Simulation summary

| compound | symmetry | system | theory | remark | log₁₀ c_eq (dissolved He atoms per host atom, T = 100 °C) | log₁₀ c_eq (dissolved He atoms per host atom, T = 400 °C) | log₁₀ c_eq (dissolved He atoms per host atom, T = 800 °C) |
|---|---|---|---|---|---|---|---|
| Ti | #194 | one helium atom captured by a single vacancy, exposed to He at a partial pressure of 1 bar, vacancy population equilibrated, in the absence of compound formation | PBEsol on rescaled r2SCAN geometries | not checked against measurements | -55.1 | -32.7 | -22.3 |
| TaC | Fm-3m | interstitial He, under 1 bar of He, if no compound forms | RPBE on rescaled r2SCAN geometries | not checked against measurements | -89.7 | -52.6 | -35.5 |
| WN | Pm-3m | interstitial He, under 1 bar of He, if no compound forms | RPBE on rescaled r2SCAN geometries | not checked against measurements | -31.8 | -20.9 | -15.9 |
| Ni₂Si | #62 | He interstitial, He partial pressure 1 bar, compound phases not considered | PBEsol on rescaled r2SCAN geometries | not checked against measurements | -71.5 | -42.7 | -29.4 |